Q: What does PBE+D3 give for SSeSn (P2/m) (+2% [001] uniaxial strain) (remark: without LO-TO splitting)?
A: The highest Γ-point phonon frequency is 293 cm^-1.

Q: What does GGA-PBEsol give for HfO8Ti2V (Pm) (+1.6% [100] uniaxial strain)?
A: The average volume per atom is 10.8 A^3/atom.